Simulation summary

crystal & case & theory & remark & smallest Mo-Mo separation within the cluster [Å] & minimum distance to surface O atoms [Å] & Σq_Bader over the cluster atoms [e] & μ$_{spin}$(cluster), Hirshfeld [Bohr magnetons] & cluster/support interaction energy with the isolated cluster kept at its adsorbed geometry (positive for attraction) [eV] \\
\hline
4-atom cluster of molybdenum on an α-cristobalite SiO$_{2}$(101) slab terminated with 4.9 single silanols nm⁻² & lowest flat-lying form & r2SCAN+rVV10 & may include a change of the surface itself; the flat form isn't level & 2.18 & 2.23 & 0.88 & 0.0 & 2.77 \\